First-principles data

Within r2SCAN meta-GGA, rhombohedral YSc2Fe9 (R-3m, no. 166) is found to have an atomic volume of 14.7 Å³/atom. Within r2SCAN meta-GGA, orthorhombic Sc2Ir3Ga5 (Cmc21, no. 36) is found to have an atomic volume of 16.6 Å³/atom. triclinic TlSnS3 (P-1, no. 2) was studied in r2SCAN+rVV10, where its atomic volume equals 26.0 Å³/atom. Within r2SCAN meta-GGA, Hf2ZrPdCu2Al3 (Amm2) is found to have an atomic volume of 16.6 Å³/atom.